With DFT (r2SCAN), we obtain for trigonal Ti6CN (space group P-31c, #163) a mass per unit volume of 4.61 g/cm3, a decomposition energy (negative if stable) of 58 meV per atom, an atomization energy per atom of 5.84 eV/atom and a DOS at the Fermi level of 0.75 per eV per atom. With r²SCAN+rVV10, we obtain for tetragonal Cu8Ge (space group I4/mmm, #139) a mass per unit volume of 9.17 g/cm3, a decomposition energy (negative if stable) of 4 meV per atom, an atomization energy per atom of 4.12 eV/atom and a DOS at the Fermi level of 0.28 per eV per atom. Calculations on PuNi3-type Fe3Gd with DFT (r2SCAN) yield a mass per unit volume of 8.45 g/cm3, a decomposition energy (negative if stable) of -6 meV per atom, an atomization energy per atom of 4.51 eV/atom and a DOS at the Fermi level of 0.69 per eV per atom. Calculations on monoclinic SrSiN2 (space group P2_1/c, #14) with DFT (r2SCAN) yield a mass per unit volume of 4.33 g/cm3, a decomposition energy (negative if stable) of -89 meV per atom and an atomization energy per atom of 5.39 eV/atom. With r²SCAN+rVV10, we obtain for tialite (aluminum titanate) a mass per unit volume of 3.74 g/cm3, a decomposition energy (negative if stable) of 33 meV per atom and an atomization energy per atom of 6.67 eV/atom. Experimentally, it has a density of 3.68 g/cm³ (theoretical full density). With r²SCAN+rVV10, we obtain for trigonal BiGeTe3 (space group P-31m, #162) a mass per unit volume of 6.45 g/cm3, a decomposition energy (negative if stable) of -27 meV per atom and an atomization energy per atom of 2.99 eV/atom. With r²SCAN+rVV10, we obtain for orthorhombic Pm4TlTe3 (space group Cmmm, #65) a mass per unit volume of 7.74 g/cm3, a decomposition energy (negative if stable) of 16 meV per atom and a DOS at the Fermi level of 0.39 per eV per atom. Calculations on trigonal CrTiAs2 (space group P-3m1, #164) with DFT (r2SCAN) yield a mass per unit volume of 6.08 g/cm3, a decomposition energy (negative if stable) of -2 meV per atom, an atomization energy per atom of 4.21 eV/atom and a DOS at the Fermi level of 0.36 per eV per atom. With DFT (r2SCAN), we obtain for orthorhombic Ta3ZrB4 (space group Pmm2, #25) a mass per unit volume of 11.96 g/cm3, a decomposition energy (negative if stable) of 25 meV per atom, an atomization energy per atom of 7.63 eV/atom and a DOS at the Fermi level of 0.22 per eV per atom. With DFT (r2SCAN), we obtain for triclinic Pd15CoSe32 (space group P-1, #2) a mass per unit volume of 6.91 g/cm3. Calculations on YNbO2(SeO3)2 (space group Cmce) with DFT (r2SCAN) yield a mass per unit volume of 4.77 g/cm3, a decomposition energy (negative if stable) of -15 meV per atom and an atomization energy per atom of 5.33 eV/atom. Calculations on Ti2Co11 (space group R-3m) with DFT (r2SCAN) yield a mass per unit volume of 8.15 g/cm3, a decomposition energy (negative if stable) of 88 meV per atom, an atomization energy per atom of 4.76 eV/atom and a DOS at the Fermi level of 0.95 per eV per atom. With DFT (r2SCAN), we obtain for triclinic RuZr6O (space group P-1, #2) a mass per unit volume of 7.19 g/cm3, a decomposition energy (negative if stable) of 56 meV per atom, an atomization energy per atom of 6.30 eV/atom and a DOS at the Fermi level of 0.47 per eV per atom. With DFT (r2SCAN), we obtain for orthorhombic BiRhBa (space group Pnma, #62) a mass per unit volume of 9.18 g/cm3, a decomposition energy (negative if stable) of 165 meV per atom, an atomization energy per atom of 3.83 eV/atom and a DOS at the Fermi level of 0.65 per eV per atom. Calculations on trigonal Zn2KF6 (space group P-31m, #162) with DFT (r2SCAN) yield a mass per unit volume of 3.45 g/cm3, a decomposition energy (negative if stable) of 42 meV per atom, an atomization energy per atom of 3.42 eV/atom and a DOS at the Fermi level of 0.45 per eV per atom. With DFT (r2SCAN), we obtain for Y2Pt7Al12 (space group P-6) a mass per unit volume of 8.84 g/cm3, a decomposition energy (negative if stable) of 22 meV per atom, an atomization energy per atom of 5.41 eV/atom and a DOS at the Fermi level of 0.19 per eV per atom.